Computed values

hexagonal Ti(0001)/hexagonal ZnO(11-20) interface by r²SCAN+rVV10 -> minimum distance across the interface d_min 1.94 angstrom, dipole-induced potential shift at the interface 0.226 eV
δ-NbN(100)/SiC(100) [F-43m] interface by r²SCAN+rVV10 -> minimum distance across the interface d_min 2.11 angstrom, dipole-induced potential shift at the interface -3.72 eV